monoclinic Pt5As (space group C2/m, no. 12); r2SCAN; 5d-projected local density of states at the Fermi level per eV per platinum atom: 0.66; 4s-projected local density of states at the Fermi level per eV per arsenic atom: 0.13; 4p-projected local density of states at the Fermi level per eV per arsenic atom: 0.23
Zr2IrIn (space group P4/mmm); r2SCAN; 4d-projected local density of states at the Fermi level per eV per zirconium atom: 0.80; 5d-projected local density of states at the Fermi level per eV per iridium atom: 0.26; 5s-projected local density of states at the Fermi level per eV per indium atom: 0.017; 5p-projected local density of states at the Fermi level per eV per indium atom: 0.17
NaCl-type GdTe; r2SCAN+rVV10; 5d-projected local density of states at the Fermi level per eV per gadolinium atom: 0.86; 4f-projected local density of states at the Fermi level per eV per gadolinium atom: 0.22; 5s-projected local density of states at the Fermi level per eV per tellurium atom: 0.006; 5p-projected local density of states at the Fermi level per eV per tellurium atom: 0.069
Mn5Co3 (space group Cmmm); r2SCAN; 3d-projected local density of states at the Fermi level per eV per manganese atom: 0.19; 3d-projected local density of states at the Fermi level per eV per cobalt atom: 0.17
monoclinic ZrTaNb4 (space group C2/m, no. 12); r2SCAN; 4d-projected local density of states at the Fermi level per eV per zirconium atom: 1.45; 5d-projected local density of states at the Fermi level per eV per tantalum atom: 1.23; 4d-projected local density of states at the Fermi level per eV per niobium atom: 1.33
Cr2Rh3Ir3 (space group Pmmm); r2SCAN; 3d-projected local density of states at the Fermi level per eV per chromium atom: 0.88; 4d-projected local density of states at the Fermi level per eV per rhodium atom: 0.73; 5d-projected local density of states at the Fermi level per eV per iridium atom: 0.75
orthorhombic BaTeSe2 (space group C222, no. 21); r2SCAN+rVV10; 5d-projected local density of states at the Fermi level per eV per barium atom: 0.041; 5s-projected local density of states at the Fermi level per eV per tellurium atom: 0.015; 5p-projected local density of states at the Fermi level per eV per tellurium atom: 0.21; 4p-projected local density of states at the Fermi level per eV per selenium atom: 0.20
BaCu4Se4 (space group I4/m); r2SCAN; 5d-projected local density of states at the Fermi level per eV per barium atom: 0.15; 3d-projected local density of states at the Fermi level per eV per copper atom: 0.61; 4p-projected local density of states at the Fermi level per eV per selenium atom: 1.10